Simulation summary

1. tetragonal Nb₄N₃ (space group I4/mmm, tetragonal), Al solute, rich limits from the elemental reference phases or the onset of spontaneous vacancy formation, neglecting secondary compound phases: r2SCAN (remark: this method missed its lab check) equilibrium activation energy for diffusion by the Nb vacancy mechanism, relative to its most stable site (Nb-rich limit) 4.97 eV, Q (V_Nb mechanism, equilibrium, N-rich, from the most stable site) 3.34 eV
2. Nb2N (space group P-31m), dissolved Ni, rich limits set by the pure elements or spontaneous vacancies, ignoring other compounds: optB86b-vdW on r2SCAN geometries (remark: the same calculation in r2SCAN missed its lab check) equilibrium activation energy for diffusion by the Nb vacancy mechanism, relative to its most stable site (Nb-rich limit) 5.62 eV, Q (V_Nb mechanism, equilibrium, N-rich, from the most stable site) 4.01 eV
3. hexagonal niobium(III) nitride (NbN) (space group P6̄m2, hexagonal), Cu solute, rich limits from the elemental reference phases or the onset of spontaneous vacancy formation, neglecting secondary compound phases: optB86b-vdW on r2SCAN geometries (remark: the same calculation in r2SCAN missed its lab check) equilibrium activation energy for diffusion by the Nb vacancy mechanism, relative to its most stable site (Nb-rich limit) 5.66 eV, Q (V_N mechanism, equilibrium, Nb-rich, from the most stable site) 5.38 eV, Q (V_Nb mechanism, equilibrium, N-rich, from the most stable site) 2.98 eV, equilibrium activation energy for diffusion by the N vacancy mechanism, relative to its most stable site (N-rich limit) 13.39 eV